DFT results

Ge2Si (I41/amd) / PBEsol on HSE06 bands + spin-orbit coupling / electron mobility μe in the c direction at room temperature: 346.4 cm² V⁻¹ s⁻¹ / μh (300 K, directional average): 1771 cm² V⁻¹ s⁻¹ / μh in the basal plane at room temperature: 1775 cm² V⁻¹ s⁻¹ / hole mobility parallel to c at room temperature: 1765 cm² V⁻¹ s⁻¹ / average μh in the strain plane at room temperature: 1770 cm² V⁻¹ s⁻¹ / out-of-plane hole mobility at room temperature (normal to the strain plane): 1775 cm² V⁻¹ s⁻¹